{"formula": "rhombohedral MgZn3SeTe3", "sg": "R3m", "xc": "AM05", "theoretical largest eigenvalue gap in the neighborhood of the Fermi level [eV]": 1.490, "theoretical HOMO-LUMO gap [eV]": 1.490}